First-principles data

With BEEF-vdW, we obtain for Li4RuO4 in I4/m a DOS within ~0.2 eV of E_F of 0.358 states/eV per atom, a near-E_F spin polarization of 85.41 % and a maximum local spin moment of 1.964 μB.

With GGA-PBEsol, we obtain for CaNb2O6 in P4/mmm a theoretical energy band gap of 1.4 eV.